First-principles data

| crystal | space group | system | method | calculated band gap [eV] |
|---|---|---|---|---|
| Rb4KH5 | R-3m | -1% biaxial strain in the (0001) plane | DSH | 5.83 |